compound, space group, system, functional, remark, result
rhombohedral AlInMgO4, R3m, "neutral indium vacancy, 28-atom cell", revPBE, -, total magnetization of the cell 3 Bohr magnetons; largest single-site spin moment (m_max) 0.603 Bohr magnetons
InGa3S4, P3m1, "neutral In vacancy, 32-atom cell", DFT (r2SCAN), doubtful, total magnetization of the cell 0.996 Bohr magnetons
zinc-blende GaP, -, "neutral gallium vacancy, 32-atom cell", DFT (PBEsol), "doubtful: the moment doesn't fit the electron count, so bands are partly filled on this k-mesh", total magnetization of the cell 1.889 Bohr magnetons; largest single-site spin moment (m_max) 0.163 Bohr magnetons
monoclinic ordered In0.5Ga0.5N, Cm, "substitutional cadmium impurity at the gallium site (site 1 of 3), 16.7% Cd", DFT (PBEsol), doubtful, total magnetization of the cell 0.093 Bohr magnetons; largest single-site spin moment (m_max) 0.017 Bohr magnetons
trigonal AlBN2, P3m1, "neutral nitrogen vacancy (next to 1 Al and 3 B), 36-atom cell", DFT (PBEsol), doubtful, total magnetization of the cell 0.125 Bohr magnetons; largest single-site spin moment (m_max) 0.007 Bohr magnetons
monoclinic GeN2OSi, Cc, "substitutional aluminum impurity at the germanium site, 25% Al", DFT (r2SCAN), -, total magnetization of the cell 1 Bohr magnetons; largest single-site spin moment (m_max) 0.201 Bohr magnetons
2H beta-GaSe, -, "substitutional zinc impurity at the gallium site, under -0.8% of biaxial strain in the (0001) plane, 1 in 16", PBE+D3(BJ), "doubtful: the moment doesn't fit the electron count, so bands are partly filled on this k-mesh", total magnetization of the cell 0.555 Bohr magnetons; largest single-site spin moment (m_max) 0.024 Bohr magnetons
zinc-blende CdO, -, "neutral cadmium vacancy, 32-atom cell", LAK, -, total magnetization of the cell 2 Bohr magnetons; largest single-site spin moment (m_max) 0.302 Bohr magnetons
hexagonal ordered Si0.5Ge0.5, P-6m2, "substitutional indium impurity at the silicon site (next to 4 Ge), 25% In", PW91, doubtful, total magnetization of the cell 0.182 Bohr magnetons; largest single-site spin moment (m_max) 0.064 Bohr magnetons
rhombohedral ordered In0.25Ga0.5Al0.25P, R3m, "neutral phosphorus vacancy (site 2 of 8), 48-atom cell", DFT (PBEsol), doubtful, total magnetization of the cell 0.499 Bohr magnetons; largest single-site spin moment (m_max) 0.034 Bohr magnetons
monoclinic Al6As5P, Cm, "substitutional tin impurity at the arsenic site (site 3 of 5), 1 in 10", PBE+D3(BJ), "doubtful: the moment doesn't fit the electron count, so bands are partly filled on this k-mesh", total magnetization of the cell 0.544 Bohr magnetons; largest single-site spin moment (m_max) 0.235 Bohr magnetons
Bi2Sb2S3Te3, -, "Pb substituting for Sb (6-fold site) in a sheet, 1 in 4", revPBE, "doubtful: the moment doesn't fit the electron count, so bands are partly filled on this k-mesh", total magnetization of the cell 0.513 Bohr magnetons; largest single-site spin moment (m_max) 0.030 Bohr magnetons
GeSi5N8, I-4, "neutral Si vacancy (site 1 of 2), 28-atom cell", RPBE, -, total magnetization of the cell 4 Bohr magnetons; largest single-site spin moment (m_max) 0.431 Bohr magnetons
CrOCl, -, "neutral O vacancy in a sheet, 24-atom cell", DFT (LDA), -, total magnetization of the cell 24 Bohr magnetons; largest single-site spin moment (m_max) 2.802 Bohr magnetons
triclinic Na4O4Sn, P-1, "neutral tin vacancy, 36-atom cell", DFT (r2SCAN), -, total magnetization of the cell 4 Bohr magnetons; largest single-site spin moment (m_max) 0.907 Bohr magnetons
beta-Ge3N4, P63/m, "neutral Ge vacancy, 28-atom cell", DFT (PBEsol), doubtful, total magnetization of the cell 4 Bohr magnetons; largest single-site spin moment (m_max) 0.734 Bohr magnetons
rhombohedral Al5N6Sc, R32, "substitutional carbon impurity at the nitrogen site (site 2 of 3), 8.33% C", DFT (LDA), "doubtful: the moment doesn't fit the electron count, so bands are partly filled on this k-mesh", total magnetization of the cell 0.634 Bohr magnetons; largest single-site spin moment (m_max) 0.286 Bohr magnetons
trigonal HfSSe, P-3m1, "substitutional iodine impurity at the sulfur site, 1 in 8", DFT (LDA), doubtful, total magnetization of the cell 0.000 Bohr magnetons; largest single-site spin moment (m_max) 0.000 Bohr magnetons
TiSi2C3, P63mc, "N substituting for C (next to 4 Si), 16.7% N", WC, doubtful: the cell isn't fully relaxed, total magnetization of the cell 0.284 Bohr magnetons; largest single-site spin moment (m_max) 0.146 Bohr magnetons
hexagonal MoSSe, P-6m2, "neutral molybdenum on the selenium site, 24-atom cell", r2SCAN+rVV10, "doubtful: the moment doesn't fit the electron count, so bands are partly filled on this k-mesh", total magnetization of the cell 1.873 Bohr magnetons; largest single-site spin moment (m_max) 1.886 Bohr magnetons
tetragonal O2Zr, P4_2/nmc, "substitutional phosphorus impurity at the oxygen site, 1 in 16", DFT (PBEsol), -, total magnetization of the cell 1 Bohr magnetons; largest single-site spin moment (m_max) 0.220 Bohr magnetons
trigonal As3In6N2Sb, P3m1, "neutral arsenic vacancy (site 3 of 3), 36-atom cell", DFT (PBE), doubtful, total magnetization of the cell 0.123 Bohr magnetons; largest single-site spin moment (m_max) 0.037 Bohr magnetons
antifluorite Rb2Te, Fm-3m, "neutral rubidium vacancy, 24-atom cell", PBE+D3(BJ), -, total magnetization of the cell 0.999 Bohr magnetons; largest single-site spin moment (m_max) 0.089 Bohr magnetons
monoclinic ordered GaP0.5As0.5, Cm, "neutral phosphorus vacancy, under -0.75% of biaxial strain in the (11-20) plane ({110} on the underlying cubic axes), 36-atom cell", r2SCANh, doubtful, total magnetization of the cell 1 Bohr magnetons
GeSi9, R3m, "Ga substituting for Si (site 5 of 9), 1 in 36", PBEsol0, doubtful, total magnetization of the cell 0.000 Bohr magnetons; largest single-site spin moment (m_max) 0.000 Bohr magnetons
trigonal AlAs3Ga2In3P3, P31m, "neutral indium on the phosphorus site, 36-atom cell", PBE0, doubtful, total magnetization of the cell 2 Bohr magnetons
rhombohedral Al4C3, -, "substitutional germanium impurity at the aluminum site (site 1 of 2), 1 in 16", DFT (PBEsol), doubtful, total magnetization of the cell 0.121 Bohr magnetons; largest single-site spin moment (m_max) 0.003 Bohr magnetons
tetragonal ordered Sc0.5Al0.5N, P4/mmm, "neutral aluminum vacancy, 32-atom cell", TPSS, doubtful, total magnetization of the cell 0.955 Bohr magnetons
trigonal Al4GaInN6, P3m1, "neutral nitrogen vacancy (site 2 of 6), 36-atom cell", DFT (PBE), doubtful, total magnetization of the cell 0.121 Bohr magnetons; largest single-site spin moment (m_max) 0.005 Bohr magnetons
monoclinic ordered In0.75Ga0.25Se0.625S0.375, Pm, "substitutional bromine impurity at the selenium site (site 1 of 5), 10% Br", PBE+D3(BJ), "doubtful: the moment doesn't fit the electron count, so bands are partly filled on this k-mesh", total magnetization of the cell 0.556 Bohr magnetons; largest single-site spin moment (m_max) 0.042 Bohr magnetons
rhombohedral ordered In0.5Al0.5N, R3m, "substitutional zinc impurity at the indium site, 1 in 7", DFT (r2SCAN), "doubtful: the moment doesn't fit the electron count, so bands are partly filled on this k-mesh", total magnetization of the cell 0.777 Bohr magnetons; largest single-site spin moment (m_max) 0.117 Bohr magnetons
trigonal C2SiZr, P3m1, "neutral carbon vacancy (next to 4 Zr), 32-atom cell", DFT (PBE), "doubtful: the moment doesn't fit the electron count, so bands are partly filled on this k-mesh", total magnetization of the cell 1.31 Bohr magnetons; largest single-site spin moment (m_max) 0.125 Bohr magnetons